First-principles data

crystal	symmetry	system	theory	remark	result
reaction Mo((CH3)3CN)2Cl2* → Mo((CH3)3CN)Cl2* + (CH3)3CN* on Mo(110) precovered with 6.8 Cl per nm²	-	in-plane cell area 1.75 nm²	optB88-vdW//rev-vdW-DF2	the same calculation in rev-vdW-DF2 missed its lab check on clean surfaces' barriers	energy of the transition state relative to the gas-phase reactant -1.26 eV; energy of the transition state less that on the clean surface, both relative to the gas 3.82 eV
gaseous ZnCl2(NMe3)	-	name: dichloro(trimethylamine)zinc	binary-encounter-Bethe (BEB) theory on Hartree-Fock orbitals with an ωB97M-V threshold	not checked against measurements	total electron-impact ionization cross section at 12 eV 0.382 Å²; total electron-impact ionization cross section at 15 eV 2.23 Å²
ferroelectric LiNbO3	R3c	interstitial Pd	DD-RSH-CAM	this charge state isn't settled	distance from the Pd atom to its nearest neighbour, O (charge +6) 1.92 Å
AlTa2C	No. 194	Mn on the Ta site	RPBE on r2SCAN geometries	not checked against measurements	solution energy (against bulk Mn and bulk Ta) 1.27 eV
diamond (carbon)	-	Mg–vacancy pair, charge -1, spin 3/2, about C2h symmetry, nucleus: C with 4 C at 1.50 to 1.55 Å, 1.5 Å from the atom with the most spin, mean of 4 alike	HSE06	the ground state is unsure	isotropic ¹³C hyperfine coupling a -4.47 MHz; axial ¹³C hyperfine coupling b (A∥ = a + 2b) 0.61 MHz; net spin on the atom (in its Voronoi cell) 0.003 electrons; net s spin on the atom (in its PAW sphere) -0.002 electrons; net p spin on the atom (in its PAW sphere) -0.003 electrons
tetragonal zirconium(IV) oxide	-	Cd on the Zr site	DD-RSH-CAM	a further charge may be stable	highest stable charge 0.00 e; lowest stable charge -2 e
reaction Ir(C2H4)2(acac)* → Ir(C2H4)(acac)* + C2H4* on Ir(111) precovered with 5.6 CO per nm²	-	1.61 nm² cell, acac: acetylacetonate	optB88-vdW//rev-vdW-DF2	the same calculation in rev-vdW-DF2 missed its lab check on clean surfaces' barriers	activation barrier from the adsorbed reactant 0.66 eV; energy of the transition state relative to the gas-phase reactant -1.03 eV
reaction Co(iPr-amd)2* → Co(iPr-amd)* + iPr-amd* on Si-terminated CoSi2(111) precovered with 6.1 Co per nm²	-	1.49 nm² cell, iPr-amd: N,N'-diisopropylacetamidinate	rev-vdW-DF2	this method missed its lab check on clean surfaces' barriers; the program warned about an electronic state; DFT didn't follow the whole path	activation barrier from the adsorbed reactant 0.44 eV
pristine hexagonal La2O3(0001)	-	Hf atom (bonded to 4 Cl, and to O of the surface) of intact adsorbed HfCl4, adsorption density 0.83 nm⁻²	r2SCAN+rVV10	-	shortest bond length Hf-Cl 2.37 Å; longest bond length Hf-Cl 2.54 Å; bond length Hf-O (to the surface) 1.89 Å; height above the adsorbate-free surface's top heavy atom 2.3 Å
amorphous In-Ga-Zn oxide (In:Ga:Zn = 1:3:2)	-	Ga atom (bonded to 4 O; 3.80 Å from the defect) at an O vacancy holding two H (charge +2; as one H on metal and a hydroxyl; the missing O was bonded to 2 Ga and 2 Zn; nearest metals Zn at 1.5 Å, Ga at 1.9 Å, Zn at 2.2 Å, Ga at 2.3 Å and Ga at 3.3 Å)	r2SCAN	not checked against measurements; a learned potential made the glass; without the cell's charged background, about 0.2 eV higher per unit of positive charge; with the core hole its sign may differ	initial-state Ga 1s binding-energy shift (relative to its element's mean in the defect-free film) -0.24 eV; initial-state Ga 1s binding-energy shift (relative to the same atom without the defect) -0.15 eV
unsupported 6-cation-layer (010) slab cleaved from ferroelectric o-Hf0.5Zr0.5O2 (Pca21)	-	polar axis c, Hf and Zr in alternate planes, 2×1 cell, bare, doped with 2 N for O and 1 O vacancy per 53 Å² cell, dopants in the outermost cation layer	r2SCAN+rVV10	not checked against measurements; the k-mesh can miss a band edge	ionisation energy (face near the dopants) 7.24 eV; ionisation energy (far face) 7.92 eV; electron affinity (face near the dopants) 3.49 eV; electron affinity (far face) 4.17 eV; theoretical band gap (counting any surface states) 3.8 eV
transition state 2 of the aqueous-phase Hf(OH)3-OHf(OH)3 + HF reaction (Hf–O scission, cluster model of HfO2)	-	2 further explicit waters, etchant at 1 mol/L, a path on which the metal first binds the new group; at this point: Hf-O breaks	ωB97M-V/SMD//B3LYP-D4	-	Hf-O Wiberg bond order (bond to the leaving group) 0.04; intrinsic atomic orbital charge on the central Hf 1.84 e; intrinsic atomic orbital charge on the leaving O -0.88 e
SiO2 on Si0.5Ge0.5(001) strained to Si	-	Si dangling bond (backed by two Si and one Ge, a centre of the Pb family) near the interface, 0.9 Å into the Si0.5Ge0.5 from interface 1, total charge 0, reaction: Si-H → bare Si + H on a nearby anion	RPBE	one path at one site in one model; the same calculation in HSE06 missed its lab check	forward barrier 1.80 eV; reverse barrier 0.03 eV; reaction energy (final less initial state) 1.77 eV
CaSi2 (calcium disilicide)	No. 166	antisite disorder, long-range order parameter S = 0.75, with 1 fully ordered and 0 fully disordered, static lattice, directionally averaged	r2SCAN + Kubo-Greenwood on PBEsol geometries	not checked against measurements; over 15% unsure, as the sampled cells differ; the true value may be far higher, owing to localization; functionals differ widely on it; the lattice partly rebuilt itself on relaxing	residual resistivity 775 μΩ cm
gaseous InMe2(CF3)	-	name: dimethyl(trifluoromethyl)indium	binary-encounter-Bethe (BEB) theory on Hartree-Fock orbitals with an ωB97M-V threshold	not checked against measurements	total electron-impact ionization cross section at 10 eV 0.0165 Å²
B_C + H near the 4H-SiC/SiO2 interface (polar faces)	-	1.3 Å deep in 4H-SiC, interface 1, Si-face (0001) 4H-SiC/SiO2	r2SCAN	one site in one model; its depth differs with its charge; not checked against measurements	passivation reaction energy (negative if exothermic) exchanging atoms with H2 molecules (Fermi level at mid-gap of 4H-SiC) 0.13 eV
amorphous In-Ga oxide (In:Ga = 1:2)	-	O atom (bonded to 3 Ga; 3.55 Å from the defect) at an O vacancy holding one H (charge +1; as H on metal; the missing O was bonded to 1 In and 2 Ga; nearest metals Ga at 1.9 Å, In at 2.2 Å, Ga at 2.3 Å, Ga at 3.1 Å and Ga at 3.7 Å)	HSE06 on r2SCAN geometries	such values missed their lab check; a learned potential made the glass	quadrupole coupling C_Q of ¹⁷O 4.34 MHz
InP	F-43m	Te on P's site at the In core of the 30° Shockley partial, Burgers vector 1/6⟨112⟩, line along ⟨110⟩, glide plane (111), core structure: glide set, with its core atoms paired along the line, one defect per 16.7 Å of line	dielectric-dependent r2SCAN hybrid on r2SCAN geometries	the same calculation in r2SCAN missed its lab check in Si; includes the potential of a charged line, which depends on the cell	binding energy to the dislocation (positive if they attract, charge +1) 0.39 eV
reaction CoCp(CO)2* → CoCp(CO)* + CO* on Co/Si-terminated CoSi(100) precovered with 6.4 Cl per nm²	-	in-plane cell area 1.56 nm²	RPBE//rev-vdW-DF2	the barrier may be too high, as the path starts above the reactants' lowest state; any barrier to entering the layer is left out	energy of the transition state relative to the gas-phase reactant 2.17 eV
CuAl2 (copper dialuminide)	No. 140	H at an interstitial site paired with a vacancy on the Al sublattice	RPBE + defect scattering theory	not checked against measurements	residual resistivity in the dilute limit (averaged over directions) 7.38 μΩ cm per at.%
amorphous In-Ga-Zn oxide (In:Ga:Zn = 3:1:2)	-	O atom (bonded to 3 In and 1 Zn; 3.17 Å from the defect) at an O vacancy with one H 4.4 Å away (charge -1; as H on metal; the missing O was bonded to 3 In; the metals nearest to the vacant site are In at 1.5 Å, In at 2.2 Å, Ga at 2.5 Å, In at 2.7 Å and In at 3.5 Å)	r2SCAN	not checked against measurements; a learned potential made the glass; it may ionize in a larger cell; metals trap two of the electrons, and in HSE06 such forms are almost never as stable as charge +1; includes a lasting rearrangement of the glass; without the cell's charged background, about 0.2 eV higher per unit of positive charge; with the core hole its sign may differ	initial-state O 1s binding-energy shift (relative to its element's mean in the defect-free film) 0.00 eV; initial-state O 1s binding-energy shift (relative to the same atom without the defect) 0.07 eV
wurtzite GaN	P63mc	interstitial Au, charge +2, spin 1/2, about Cs symmetry, nucleus: N with 2 Ga at 1.89 Å and 1 Au at 1.90 Å, with the most spin	r2SCAN on HSE06 geometries	-	quadrupole coupling eQVzz/h of ¹⁴N 3.35 MHz; net spin on the atom (in its Voronoi cell) 0.699 electrons
one H2O molecule on free-standing monolayer h-BN with a 16-atom hole (four rings, fused as in pyrene) whose 10 rim atoms each carry one H	-	the relaxed defect's two sides differ, and one is called the upper, in its physisorption well on the upper side	r2SCAN+rVV10	-	largest displacement of an atom of the sheet 0.14 Å; net spin moment 0.00 μB
amorphous MoN with one added In atom	-	inserted into the largest voids, then relaxed, average over sites	r2SCAN	not checked against measurements; a learned potential made the glass	solution energy (against bulk In) 1.41 eV